[HSE06-D3(BJ)//r2SCAN+rVV10] clean Ge(001)-(2×1), reaction Si2Cl6(g) → Si2Cl5* + Cl* (dissociative adsorption; the two halves go to facing atoms of two dimer rows) at whichever two nearby dimer atoms give the lowest path (bare Ge and bare Ge), A = 2.56 nm² per surface cell (remark: not checked against measurements): adsorption energy before reaction (negative if bound) = -1.01 eV, reaction energy (from the separated reactants to the product) = -1.78 eV, reaction energy (from the separated reactants to the product, at the best site found) = -2.29 eV
[RPBE//r2SCAN+rVV10] β-ZrF4(100) + 1 ZrF4 unit, ligand transfer F* + AlCl(CH3)2 → CH3* + AlFCl(CH3), which hands CH3 to the added Zr atom (originally bonded to 6 F), surface area of 1.54 nm² per cell (remark: not checked against measurements): adsorption energy before reaction (negative if bound) = -0.40 eV, reaction energy (from the separated reactants to the separated products, in the surface's lowest form found) = 0.50 eV
[r2SCAN+rVV10] bare AlAs(110), reaction Si2H6(g) → SiH3* + SiH3* (dissociative adsorption; SiH3 goes to the Al atom and SiH3 to the As atom) at two bonded surface atoms (bare Al and bare As), in-plane supercell area of 1.36 nm² (remark: not checked against measurements): adsorption energy before reaction (negative if bound) = -0.78 eV, reaction energy (from the separated reactants to the product) = -0.98 eV
[HSE06-D3(BJ)//r2SCAN+rVV10] Si0.5Ge0.5(100)-(2×1), with one F on each dimer atom, etch step (*Ge)(*Si)(*SiF)GeF + HF(g) → (*Ge)(*SiF)GeF2 + *SiH (HF breaking the Ge-Si back bond), at the Ge that starts bonded to F at 1.75, Si at 2.40, Si at 2.47 and Ge at 2.44 Å, whose 2.40 Å bond breaks, 1.22 nm² cell (remark: not checked against measurements; one random arrangement of the alloy): adsorption energy before reaction (negative if bound) = -0.47 eV, reaction energy (from the separated reactants to the product) = 0.21 eV
[r2SCAN+rVV10] otherwise chlorine-terminated Si(001)-2×1 surface, reaction P(SiH3)3(g) → P(SiH3)2* + SiH3* (dissociative adsorption) at the two atoms of one dimer (bare Si and bare Si), in-plane supercell area of 2.36 nm² (remark: not checked against measurements): adsorption energy before reaction (negative if bound) = -1.36 eV, reaction energy (from the separated reactants to the product) = -2.25 eV
[rev-vdW-DF2//r2SCAN+rVV10] NH2/NH-terminated β-Si3N4(0001) (6.0 and 6.0 nm⁻², respectively), reaction N-InMe(NH2)* + NH3 → N-In(NH2)2* + CH4 (co-reactant's ligand exchange; following N-H* + InMe3 → N-InMe2* + CH4 and then N-InMe2* + NH3 → N-InMe(NH2)* + CH4; the grafted In is bonded to one N and two NH2 of the surface), in-plane supercell area of 1.50 nm² (remark: not checked against measurements): adsorption energy before reaction (negative if bound) = -0.38 eV, reaction energy (from the separated reactants to the separated products) = -0.45 eV, reaction energy (from the separated reactants to the adsorbed products, before desorption) = -0.61 eV, desorption energy of the gaseous product = 0.16 eV
[RPBE//r2SCAN+rVV10] OH-terminated α-cristobalite SiO2(101), 4.9 single SiOH/nm², reaction O-H* + V(NMe2)4 → O-V(NMe2)3* + HNMe2 (first ligand exchange), A = 1.63 nm² per surface cell (remark: not checked against measurements): adsorption energy before reaction (negative if bound) = 0.12 eV, reaction energy (from the separated reactants to the separated products) = -0.55 eV, reaction energy (from the separated reactants to the separated products, at the best site found) = -0.46 eV, reaction energy (from the separated reactants to the adsorbed products, before desorption) = 0.50 eV, desorption energy of the gaseous product = -1.05 eV
[RPBE//r2SCAN+rVV10] 3C-SiC(001)-2×1 with the rest of the surface covered by H, reaction SiH4(g) → SiH3* + H* (dissociative adsorption) at the two atoms of one dimer (bare Si and bare Si), A = 1.52 nm² per surface cell (remark: not checked against measurements): adsorption energy before reaction (negative if bound) = 0.07 eV, reaction energy (from the separated reactants to the product) = -2.26 eV
[r2SCAN+rVV10] bare GaP(110), reaction H2O(g) → OH* + H* (dissociative adsorption; OH goes to the Ga atom and H to the P atom) at two bonded surface atoms (bare Ga and bare P), in-plane supercell area of 1.25 nm² (remark: not checked against measurements): adsorption energy before reaction (negative if bound) = -1.10 eV, reaction energy (from the separated reactants to the product) = -0.80 eV
[r2SCAN+rVV10] clean AlN (11-20), reaction Mg(C5H5)2(g) → MgC5H5* + C5H5* (dissociative adsorption; MgC5H5 goes to the N atom and C5H5 to the Al atom) at two top atoms that face each other across a trough (bare Al and bare N), A = 1.07 nm² per surface cell (remark: not checked against measurements; crowded by its periodic images): adsorption energy before reaction (negative if bound) = -1.98 eV
[r2SCAN+rVV10] non-crystalline Al2O3 with 7.2 surface OH per nm², reaction O-H* + ZnEt2 → O-ZnEt* + C2H6 (first ligand exchange), A = 1.11 nm² per surface cell (remark: not checked against measurements; one patch of a glass that a learned potential made): adsorption energy before reaction (negative if bound) = -1.11 eV, reaction energy (from the separated reactants to the separated products) = -2.03 eV, reaction energy (from the separated reactants to the separated products, at the best site found) = -2.13 eV, reaction energy (from the separated reactants to the adsorbed products, before desorption) = -2.38 eV, desorption energy of the gaseous product = 0.35 eV
[RPBE//r2SCAN+rVV10] fluorinated anatase TiO2(001), with 4.7 terminal F per nm², etch step *TiF + HCl(g) → *TiF-Cl + H (on 1 O) (HCl splitting its H-Cl bond), 1.28 nm² cell (remark: not checked against measurements): adsorption energy before reaction (negative if bound) = 0.37 eV, reaction energy (from the separated reactants to the product) = 0.04 eV
[rev-vdW-DF2//r2SCAN+rVV10] fluorinated monoclinic HfO2(-111), with 18.3 F per nm², ligand transfer F* + AlCl2(CH3) → Cl* + AlFCl(CH3), which hands Cl to a top Hf atom (originally bonded to 5 F and 3 O), 1.31 nm² cell (remark: not checked against measurements; the starting site has a lower form; the surface is metastable, as it has a lower form): adsorption energy before reaction (negative if bound) = -1.10 eV, reaction energy (from the separated reactants to the separated products, in the surface's lowest form found) = 0.15 eV
[HSE06-D3(BJ)//r2SCAN+rVV10] H-covered InN(0001)-2×2 with N adatoms, reaction GeH4(g) + H* → GeH3* + H2(g) (exchange with a surface group; the molecule's H atom bonds to the surface group's H atom, and the rest of the molecule stays on the surface) at a surface N adatom, 1.30 nm² cell (remark: not checked against measurements): adsorption energy before reaction (negative if bound) = -0.43 eV, reaction energy (from the separated reactants to the separated products) = -0.04 eV, reaction energy (from the separated reactants to the adsorbed products, before desorption) = -0.15 eV, desorption energy of the gaseous product = 0.12 eV
[ωB97M-V//r2SCAN+rVV10] OH-terminated β-Ga2O3(010) with 5.8 terminal OH/nm² plus 5.8 bridging OH/nm², reaction O-H* + Ga(NMe2)3 → O-Ga(NMe2)2* + HNMe2 (first ligand exchange), A = 1.37 nm² per surface cell (remark: not checked against measurements): adsorption energy before reaction (negative if bound) = -1.88 eV, reaction energy (from the separated reactants to the separated products, at the best site found) = -2.10 eV
[RPBE//r2SCAN+rVV10] (110) surface of MgF2, ligand transfer F* + B(CH3)3 → CH3* + BF(CH3)2, which hands CH3 to a top Mg atom (originally bonded to 5 F), surface area of 1.58 nm² per cell (remark: not checked against measurements): adsorption energy before reaction (negative if bound) = 0.23 eV, reaction energy (from the separated reactants to the adsorbed products, before desorption) = 2.15 eV, reaction energy (from the separated reactants to the separated products, in the surface's lowest form found) = 2.00 eV
[HSE06-D3(BJ)//r2SCAN+rVV10] AlOF in the amorphous phase, ligand transfer F* + Hhfac → hfac* + HF, which hands hfac to a top Al atom (originally bonded to 4 F and 2 O), surface area of 1.39 nm² per cell (remark: not checked against measurements; one site of one small amorphous model; the starting site has a lower form): adsorption energy before reaction (negative if bound) = -1.31 eV, reaction energy (from the separated reactants to the separated products) = -0.02 eV
[RPBE//r2SCAN+rVV10] otherwise H-covered diamond(001)-2×1, reaction H(g) + Cl* → HCl(g) (abstraction by a radical) at a surface C atom, a neighbouring C bears H, 1.01 nm² cell (remark: not checked against measurements): adsorption energy before reaction (negative if bound) = 0.08 eV, reaction energy (from the separated reactants to the separated products) = -1.09 eV, reaction energy (from the separated reactants to the adsorbed products, before desorption) = -1.02 eV, desorption energy of the gaseous product = -0.08 eV
[RPBE//r2SCAN+rVV10] bare Pt(111) surface, reaction Cu(acac)2 → Cu(acac)* + acac* (dissociative adsorption), A = 1.07 nm² per surface cell (remark: not checked against measurements; its electronic state is in doubt): adsorption energy before reaction (negative if bound) = 0.88 eV